First-principles data

Compound  Symmetry  System  Functional  WF [eV]
WSiC$_{2}$(11$\bar{2}$0) surface  No. 156  film thickness 7.7 Å  DFT (PBE)  4.55